Simulation summary

compound  space group  method  elastic constant C44 [GPa]  Poisson's ratio (Hill average)
Bi1 O3 Ru1  R3c, #161  PBEsol  88.45  0.350